Calculated properties

We ran r2SCAN+rVV10 on MnCuCs2Se4 (space group Fddd, No. 70) and found that its Se 4p orbital occupancy per atom is 4.8 and its band center ε_4p − E_F of occupied Se states is -2.62 eV.
When Sc2Ir2Ga3 (space group C2/m) is calculated with r2SCAN, the absorption cross section per particle volume (C_abs/V) for a small sphere immersed in water, 400 to 700 nm is 15 μm²/μm³ and the absorption cross section per particle volume (C_abs/V) for a small sphere immersed in water, 700 to 1350 nm is 5.9 μm²/μm³.
We ran r2SCAN on Ta3B4 (space group Immm, No. 71) and found that its absorption cross section per particle volume (C_abs/V) for a small sphere immersed in water, 400 to 700 nm is 15 μm²/μm³ and its absorption cross section per particle volume (C_abs/V) for a small sphere immersed in water, 700 to 1350 nm is 5.1 μm²/μm³.
When Sn-119 Moessbauer spectrometry of Ni3FeSn2P6O24 (space group R3, No. 146) is calculated with r2SCAN, the ⟨δ⟩ relative to CaSnO3 or SnO2 is -0.02 mm/s.
When Nb2Cs3Cl9 (space group P63/mmc, No. 194) is calculated with r2SCAN+rVV10, the NN Nb–Cl separation is 2.44 Å and the NN Cs–Cl separation is 3.49 Å.
When PdOsTi2Sb2 (space group I-42d, No. 122) is calculated with r2SCAN, the Ti 3d orbital occupancy per atom is 2.8, the band center ε_3d − E_VBM of occupied Ti states is -1.61 eV, the Os 5d orbital occupancy per atom is 7.3, the band center ε_5d − E_VBM of occupied Os states is -2.34 eV, the Pd 4d orbital occupancy per atom is 9.2 and the band center ε_4d − E_VBM of occupied Pd states is -4.08 eV.
We ran r2SCAN+rVV10 on C18H15IO2S (space group P21, No. 4) and found that its average net Bader charge per C atom is 0.07 e, its average net Bader charge per H atom is 0.06 e, its average net Bader charge per O atom is -1.20 e, its average net Bader charge per S atom is 0.22 e and its average net Bader charge per I atom is 0.11 e.
We ran r2SCAN+rVV10 on C32H20B2F20P2 (space group P-1, No. 2) and found that its C 2p orbital occupancy per atom is 2.6, its band center ε_2p − E_VBM of occupied C states is -5.09 eV, its H 1s orbital occupancy per atom is 0.7, its band center ε_1s − E_VBM of occupied H states is -4.82 eV, its B 2p orbital occupancy per atom is 2.3 and its band center ε_2p − E_VBM of occupied B states is -3.27 eV.
When Gd-155 Moessbauer spectrometry of InAu3Mg2Gd3 (space group Amm2, No. 38) is calculated with r2SCAN, the ⟨δ⟩ relative to the SmPd3 source is 0.34 mm/s.
When Zn9Ti2Zr (space group R-3m, No. 166) is calculated with r2SCAN, the ΔE_f is -0.2 eV atom⁻¹.
We ran r2SCAN+rVV10 on TaCoTe4 (space group Pmn21, No. 31) and found that its atomic volume is 26 A^3/atom.
We ran r2SCAN on AlGa2Y2 (space group Immm, No. 71) and found that its mean atoms-in-molecules (AIM) basin volume for Y is 17.5 Å³, its mean atoms-in-molecules (AIM) basin volume for Ga is 27.8 Å³ and its mean atoms-in-molecules (AIM) basin volume for Al is 18.4 Å³.
When Ga2Mg4Sr (space group Cmmm, No. 65) is calculated with r2SCAN, the mean atoms-in-molecules (AIM) basin volume for Sr is 21.0 Å³, the mean atoms-in-molecules (AIM) basin volume for Mg is 15.0 Å³ and the mean atoms-in-molecules (AIM) basin volume for Ga is 42.6 Å³.
When Mg3CaGeN4 (space group Cm, No. 8) is calculated with r2SCAN shifted to the HSE06 gap, the refractive index in the long-wavelength limit is 2.18, the high-frequency dielectric constant ε_∞ is 4.74, the refractive index at 589 nm is 2.28, the long-wavelength birefringence is 0.034, the 589 nm birefringence is 0.042 and the E_onset (direct absorption, α = 1/μm) is 2.77 eV.
When InTl2RbBr6 (space group R-3, No. 148) is calculated with r2SCAN+rVV10, the effective mass of holes in the a–b plane is 1.4 m₀ and the hole mass parallel to the c-axis is 6.5 m₀.
When Fe3KF9 (space group Amm2, No. 38) is calculated with r2SCAN+U shifted to the HSE06 gap, the calculated absorption onset relative to the band gap is 0.11 eV, the E_onset (direct absorption, α = 10/μm) is 3.38 eV, the absorption coefficient at 589 nm from direct transitions is 0.32 per μm and the ideal solar conversion efficiency of a 0.5 micron thick PV cell without phonon-assisted absorption is 6.3 %.
We ran r2SCAN on Al3InP4 (space group P-43m, No. 215) and found that its In 5s orbital occupancy per atom is 1.0, its band center ε_5s − E_VBM of occupied In states is -5.74 eV, its In 5p orbital occupancy per atom is 1.7, its Al 3p orbital occupancy per atom is 1.7, its P 3p orbital occupancy per atom is 4.0 and its band center ε_3p − E_VBM of occupied P states is -2.46 eV.
When Au5CaBaSi2 (space group P4/mmm, No. 123) is calculated with r2SCAN, the atomic volume is 24 A^3/atom.
When PtV2N (space group R-3m, No. 166) is calculated with r2SCAN, the absorption cross section per particle volume (C_abs/V) for a small sphere immersed in water, 400 to 700 nm is 13 μm²/μm³ and the absorption cross section per particle volume (C_abs/V) for a small sphere immersed in water, 700 to 1350 nm is 3.7 μm²/μm³.
We ran r2SCAN on SnMoHf (space group I4mm, No. 107) and found that its worst-axis ρ_0λ is 246 ×10⁻¹⁶ Ω m².
We ran r2SCAN + SOC on BiK2RbSe3 (space group P213, No. 198) and found that its VB spin splitting is 13 meV, its conduction-band spin splitting is 0.00 meV and its spin-splitting parameter α of the conduction band is 0.06 eV Å.
We ran r2SCAN on phenakite-type BeLi2F4 and found that its effective mass of holes in the a–b plane is 41 m₀ and its hole mass parallel to the c-axis is 6.4 m₀.
We ran r2SCAN+U+rVV10 on Li2Mn2Cl7 (space group C2/m) and found that its hole mass 11° off [10−1] is 0.79 m₀, its hole mass 20° off [101] is 3.3 m₀ and its m*_h,b is 3.9 m₀.
When In13Ir4Ba2 (space group Cmc21, No. 36) is calculated with r2SCAN, the average imaginary part of the interband relative permittivity (800–2500 nm) is 32.
We ran r2SCAN + SOC on Al2Tl2Sb2O7 (space group P-3m1, No. 164) and found that its VB spin splitting is 0.00 meV, its valence-band spin-splitting coefficient α is 0.00 eV Å, its conduction-band spin splitting is 0.00 meV and its spin-splitting parameter α of the conduction band is 0.00 eV Å.
We ran r2SCAN on CoNi3 (space group P63/mmc) and found that its PDOS(E_F) of cobalt 3d orbitals per eV per atom of Co is 1.23 and its PDOS(E_F) of nickel 3d orbitals per eV per atom of Ni is 1.18.
We ran r2SCAN on Pt2ScGe (space group P63/mmc, No. 194) and found that its absolute value of eQV_zz/h at the germanium nucleus is 53.3 MHz and its position of the highest-frequency peak in the germanium NQR spectrum is 8.89 MHz.
When W2Y5C7 (space group Cmmm, No. 65) is calculated with r2SCAN, the position of the reflectivity dip is 670 nm and the reflectivity at the bottom of the spectral dip is 39 %.
When CaBe2Ge2-type Ni2PrAs2 is calculated with r2SCAN, the L* is 76, the a* coordinate in CIELAB color space is -2, the b* value is 2 and the chroma in the CIE L*a*b* colour space is 3.
We ran r2SCAN on Au5Zr (space group P-62m, No. 189) and found that its V_zz at the Zr nucleus is 2.71 ×10²¹ V/m², its zirconium electric field gradient (EFG) asymmetry parameter is 0.00, its absolute value of eQV_zz/h at the zirconium nucleus is 11.6 MHz and its position of the highest-frequency peak in the zirconium NQR spectrum is 3.47 MHz.
When NiFe2Ti (space group P4/mmm, No. 123) is calculated with r2SCAN, the unscreened intraband plasma energy is 4.28 eV, the lowest bare plasma energy over all polarisations is 4.19 eV, the lowest plasmon energy ħω_pl is 14.11 eV, the solar energy absorption of an opaque layer is 41 %, the T_lum (film thickness 10 nm) is 14 % and the bandwidth of hyperbolic dispersion is 0.00 eV.
When LiCu2BP2O10H2 (space group C2/c, No. 15) is calculated with r2SCAN, the μ_0M is 0.13 T.